First-principles data

crystal & theory & formation energy [eV/atom] \\
\hline
rhombohedral perovskite cesium germanium bromide & DFT (r2SCAN) & -1.24 \\